With r2SCAN with half a core hole, we obtain for an O atom (neighbours In at 2.15 Å (which has 5 O), In at 2.21 Å (5 O), In at 2.22 Å (5 O), In at 2.38 Å (6 O); 2.33 Å from the defect) at an O vacancy (charge 0; the missing O was bonded to 2 In and 1 Ga; nearest metals Ga at 1.6 Å, In at 2.0 Å, In at 2.6 Å, In at 3.1 Å and In at 3.4 Å) in amorphous indium gallium oxide with an atomic In:Ga ratio of 2:1 (broadening = 1 eV, energy calibrated to expt. ZnO peak) (remark: not checked against measurements; a learned potential made the glass) an O K-edge XANES peak height (absolute cross section, peak 1 of 2) of 1.55 Mb and an absolute height of the 2nd of 2 peaks in the oxygen K-edge absorption spectrum of 0.71 Mb. Calculations on an O atom (of a hydroxyl; neighbours Zn at 2.02 Å (which has 4 O), In at 2.18 Å (6 O), In at 2.37 Å (6 O); H at 0.992 Å; 0.99 Å from the defect) at interstitial H (charge +1; as a hydroxyl; nearest metals Zn at 2.4 Å, In at 2.6 Å, In at 2.7 Å, In at 3.0 Å and In at 3.1 Å) in amorphous indium zinc oxide with an atomic In:Zn ratio of 5:1 (broadening = 1 eV, energy calibrated to expt. ZnO peak) with LAK with a full core hole on r2SCAN geometries (remark: not checked against measurements; a learned potential made the glass) yield an O K-edge XANES peak height (absolute cross section, peak 1 of 2) of 0.86 Mb and an absolute height of the 2nd of 2 peaks in the oxygen K-edge absorption spectrum of 1.34 Mb. Calculations on an O atom (neighbours Ga at 1.82 Å (which has 4 O), In at 2.10 Å (5 O), In at 2.17 Å (6 O)) in amorphous In-Ga-Zn oxide (In:Ga:Zn = 2:1:1) (defect-free, quenched sample 5, 1 eV broadening, energy scale calibrated to ZnO's measured peak) with r2SCAN with a full core hole (remark: not checked against measurements; a learned potential made the glass) yield an O K-edge XANES peak height (absolute cross section, peak 1 of 2) of 1.29 Mb and an absolute height of the 2nd of 2 peaks in the oxygen K-edge absorption spectrum of 0.85 Mb. Calculations on an O atom (of a hydroxyl; neighbours Zn at 2.03 Å (which has 4 O), Zn at 2.07 Å (5 O), In at 2.35 Å (6 O); H at 0.970 Å; 0.97 Å from the defect) at interstitial H (charge +1; as a hydroxyl; nearest metals In at 2.5 Å, Zn at 2.5 Å, Zn at 2.5 Å, Ga at 2.8 Å and Zn at 3.1 Å) in amorphous form of InGaZnO4 (broadening = 1 eV, energy calibrated to expt. ZnO peak) with r2SCAN with half a core hole (remark: not checked against measurements; a learned potential made the glass) yield an O K-edge XANES peak height (absolute cross section, peak 1 of 2) of 1.44 Mb and an absolute height of the 2nd of 2 peaks in the oxygen K-edge absorption spectrum of 1.01 Mb. Calculations on an O atom (neighbours Zn at 1.94 Å (which has 4 O), Ga at 1.99 Å (5 O), Zn at 2.16 Å (5 O), In at 2.27 Å (6 O)) in amorphous In-Ga-Zn oxide (In:Ga:Zn = 2:1:3) (defect-free, quenched sample 6, 1 eV broadening, energy scale calibrated to ZnO's measured peak) with LAK with a full core hole on r2SCAN geometries (remark: not checked against measurements; a learned potential made the glass) yield an O K-edge XANES peak height (absolute cross section, peak 1 of 2) of 1.00 Mb and an absolute height of the 2nd of 2 peaks in the oxygen K-edge absorption spectrum of 0.85 Mb. Calculations on an O atom (neighbours Ga at 1.82 Å (which has 4 O), Ga at 1.83 Å (4 O), Zn at 2.03 Å (4 O)) in amorphous gallium zinc oxide with an atomic Ga:Zn ratio of 2:1 (quenched structure 3, no defects, broadening of 1 eV, energy axis shifted so the ZnO peak matches experiment) with r2SCAN with half a core hole (remark: not checked against measurements; a learned potential made the glass) yield an O K-edge XANES peak height (absolute cross section, peak 1 of 3) of 1.14 Mb, an absolute height of the 2nd of 3 peaks in the oxygen K-edge absorption spectrum of 0.83 Mb and an O K-edge XAS peak height (absolute cross section, 3rd of 3 peaks) of 0.54 Mb. Calculations on an O atom (neighbours Ga at 1.84 Å (which has 4 O), Zn at 1.95 Å (4 O), Zn at 1.97 Å (5 O), Zn at 2.35 Å (5 O)) in amorphous In-Ga-Zn oxide (In:Ga:Zn = 1:3:6) (defect-free, quenched sample 5, 1 eV broadening, energy scale calibrated to ZnO's measured peak) with r2SCAN with half a core hole (remark: not checked against measurements; a learned potential made the glass) yield an O K-edge XANES peak height (absolute cross section, peak 1 of 3) of 1.48 Mb, an absolute height of the 2nd of 3 peaks in the oxygen K-edge absorption spectrum of 0.60 Mb and an O K-edge XAS peak height (absolute cross section, 3rd of 3 peaks) of 0.42 Mb. Calculations on an O atom (neighbours Zn at 1.85 Å (which has 3 O), Zn at 1.94 Å (4 O), Zn at 1.99 Å (5 O), Zn at 2.48 Å (5 O)) in amorphous gallium zinc oxide with an atomic Ga:Zn ratio of 1:2 (quenched structure 4, no defects, broadening of 1 eV, energy axis shifted so the ZnO peak matches experiment) with r2SCAN with a full core hole (remark: not checked against measurements; a learned potential made the glass) yield an O K-edge XANES peak height (absolute cross section, peak 1 of 4) of 0.92 Mb, an absolute height of the 2nd of 4 peaks in the oxygen K-edge absorption spectrum of 1.03 Mb, an O K-edge XAS peak height (absolute cross section, 3rd of 4 peaks) of 0.46 Mb and a maximum cross-section of the 4th of 4 peaks in the O K-edge absorption spectrum of 0.70 Mb. Calculations on an O atom (neighbours Ga at 1.85 Å (which has 4 O), Ga at 1.95 Å (5 O), In at 2.10 Å (5 O); 2.66 Å from the defect) at an O vacancy (charge 0; the missing O was bonded to 3 In and 1 Ga; nearest metals Ga at 1.6 Å, In at 1.8 Å, In at 2.6 Å, In at 2.7 Å and Ga at 3.2 Å) in amorphous multicomponent oxide with In, Ga and Zn cations in a mole ratio of 1:4:1 (broadening = 1 eV, energy calibrated to expt. ZnO peak) with r2SCAN with a full core hole (remark: not checked against measurements; a learned potential made the glass) yield an O K-edge XANES peak height (absolute cross section, peak 1 of 3) of 1.05 Mb, an absolute height of the 2nd of 3 peaks in the oxygen K-edge absorption spectrum of 0.69 Mb and an O K-edge XAS peak height (absolute cross section, 3rd of 3 peaks) of 0.63 Mb. Calculations on the mean spectrum of 8 random O atoms in amorphous indium zinc oxide with an atomic In:Zn ratio of 2:1 (quenched structure 8, no defects, broadening of 1 eV, energy axis shifted so the ZnO peak matches experiment) with LAK with a full core hole on r2SCAN geometries (remark: not checked against measurements; a learned potential made the glass) yield an O K-edge XANES peak height (absolute cross section, peak 1 of 2) of 0.83 Mb and an absolute height of the 2nd of 2 peaks in the oxygen K-edge absorption spectrum of 0.74 Mb. Calculations on an O atom (neighbours Ga at 1.85 Å (which has 4 O), Zn at 1.89 Å (4 O), Zn at 1.92 Å (4 O)) in amorphous multicomponent oxide with In, Ga and Zn cations in a mole ratio of 1:1:4 (quenched structure 5, no defects, broadening of 1 eV, energy axis shifted so the ZnO peak matches experiment) with r2SCAN with a full core hole (remark: not checked against measurements; a learned potential made the glass) yield an O K-edge XANES peak height (absolute cross section, peak 1 of 3) of 1.17 Mb, an absolute height of the 2nd of 3 peaks in the oxygen K-edge absorption spectrum of 0.46 Mb and an O K-edge XAS peak height (absolute cross section, 3rd of 3 peaks) of 0.46 Mb. Calculations on the mean spectrum of 8 random O atoms in amorphous In-Ga oxide (In:Ga = 1:2) (defect-free, quenched sample 4, 1 eV broadening, energy scale calibrated to ZnO's measured peak) with r2SCAN with a full core hole (remark: not checked against measurements; a learned potential made the glass) yield an O K-edge XANES peak height (absolute cross section, peak 1 of 2) of 1.05 Mb and an absolute height of the 2nd of 2 peaks in the oxygen K-edge absorption spectrum of 0.69 Mb. With r2SCAN with half a core hole, we obtain for an O atom (neighbours Ga at 1.87 Å (which has 5 O), In at 2.03 Å (5 O), In at 2.03 Å (6 O)) in amorphous In-Ga-Zn oxide (In:Ga:Zn = 3:1:1) (defect-free, quenched sample 7, 1 eV broadening, energy scale calibrated to ZnO's measured peak) (remark: not checked against measurements; a learned potential made the glass) an O K-edge XANES peak height (absolute cross section, peak 1 of 4) of 0.86 Mb, an absolute height of the 2nd of 4 peaks in the oxygen K-edge absorption spectrum of 0.65 Mb, an O K-edge XAS peak height (absolute cross section, 3rd of 4 peaks) of 1.12 Mb and a maximum cross-section of the 4th of 4 peaks in the O K-edge absorption spectrum of 0.46 Mb. Calculations on an O atom (neighbours Ga at 1.85 Å (which has 4 O), Zn at 1.93 Å (4 O), Zn at 1.93 Å (4 O)) in amorphous Ga-Zn oxide (Ga:Zn = 1:5) (defect-free, quenched sample 4, 1 eV broadening, energy scale calibrated to ZnO's measured peak) with r2SCAN with a full core hole (remark: not checked against measurements; a learned potential made the glass) yield an O K-edge XANES peak height (absolute cross section, peak 1 of 2) of 1.03 Mb and an absolute height of the 2nd of 2 peaks in the oxygen K-edge absorption spectrum of 1.01 Mb. Calculations on an O atom (neighbours Ga at 1.83 Å (which has 4 O), Ga at 1.89 Å (6 O), Ga at 2.07 Å (5 O)) in amorphous form of Ga2O3 (quenched structure 7, no defects, broadening of 1 eV, energy axis shifted so the ZnO peak matches experiment) with r2SCAN with a full core hole (remark: not checked against measurements; a learned potential made the glass) yield an O K-edge XANES peak height (absolute cross section, peak 1 of 3) of 1.18 Mb, an absolute height of the 2nd of 3 peaks in the oxygen K-edge absorption spectrum of 1.05 Mb and an O K-edge XAS peak height (absolute cross section, 3rd of 3 peaks) of 0.38 Mb. With r2SCAN with half a core hole, we obtain for an O atom (neighbours Ga at 1.89 Å (which has 5 O), Ga at 1.90 Å (5 O), Zn at 1.90 Å (5 O)) in amorphous Ga-Zn oxide (Ga:Zn = 5:1) (defect-free, quenched sample 2, 1 eV broadening, energy scale calibrated to ZnO's measured peak) (remark: not checked against measurements; a learned potential made the glass) an O K-edge XANES peak height (absolute cross section, peak 1 of 2) of 1.25 Mb and an absolute height of the 2nd of 2 peaks in the oxygen K-edge absorption spectrum of 1.05 Mb.